Compound, Case, Theory, Remark, Transition level above valence band of amorphous In2O3 (+2/0) [eV]
V_O with 2 Al replacing 2 adjacent Hf near the a-HfO₂/a-In₂O₃ interface, 1.0 Å from interface 1 on the amorphous HfO₂ side, HSE, one site in one model; this method missed its lab check, 1.27